Calculated properties

Compound	Space group	Case	Functional	Remark	Highest-frequency Γ mode without LO–TO splitting [cm⁻¹]
NbInPb	#63	at the lattice parameters of NbInSn	PET-OMAD-S (machine-learned potential)	without LO-TO splitting	205